DFT results

Crystal, System, Theory, Remark, Strain energy of the amorphous host at the initial state of the hop [eV]
Ru interstitial in a-La2O3, "charge +2, mean over cells", DFT-r2SCAN, a learned potential made the glass, 1.66